* pristine NiAl(110), surface Al atom (bonded to 6 Ni and 4 Al, and to Se of the adsorbate; level with the adsorbate-free surface's top heavy atom; one of 2 alike) beside reacted H2Se (split into Se (on Al and Ni) and 2 × H (on Ni)), at a coverage of 1.08/nm²: r2SCAN+rVV10 (remark: other products may be lower) shortest Al–Ni bond 2.46 Å, longest Al-Ni bond distance 2.64 Å, minimum Al–Al bond length 2.87 Å, longest Al–Al bond length 2.96 Å, Al–Se(ads) bond length 2.54 Å